DFT results

compound	case	theory	remark	diffusion barrier of interstitial F along [-111] [eV]	diffusion barrier of interstitial F along [1-12] [eV]
F diffusion along the coincidence interface of Mo(110) with Si-terminated 3C-SiC(111)	matched at 6:5 surface cells, rotated by 19.5°, SiC strained by 2.3% and 0.2%	GGA-PBEsol	the same calculation in r2SCAN missed its lab check; an idealized interface	1.21	1.75